VHfSe2Te2, isolated sheet / hybrid DFT (HSE06) / net magnetization: 0.30 μB/atom
Re4Ni8Ga3Ge (R-3m) / DFT (PBE) / calculated band gap on the k-point mesh, which may exceed the true gap (0 if below 0.1 eV): 0.00 eV
PtCoSi2 (P4mm) / DFT-LDA / mean Fermi speed: 3.613 10⁵ m/s
Mg3Li2Au (P-3m1), +0.75% biaxial strain in the (10-10) plane / DFT (PBEsol) / cell parameter along the c axis: 5.777 Å / calculated density: 4.348 g/cm3 / average nearest-neighbor distance: 2.788 Å / shortest Li–X distance (X in the first shell): 2.753 Å / d_max from Li to its first coordination shell: 3.439 Å / relative change in the (10-10) interplanar spacing: -0.352 %
TaNb2VO8 (P2/m) / DFT (PBEsol) / V/N: 11.3 Å³ per atom
TlBr (F-43m) / DFT (PBE) / electron effective mass m*: 0.71 m₀; vs lab value: TlBr (CsCl structure, Pm-3m): electron mass 0.525 m_e (polaron mass, R point)
Mn3NCl3 (Pm-3m), in the unit cell of Mg3NCl3 / DFT (PBEsol) / net magnetization: 2.01 μB/atom
LuZnKH6 (P3m1) / DFT (PBEsol) (remark: without LO-TO splitting) / top zone-centre optical mode: 1442 cm⁻¹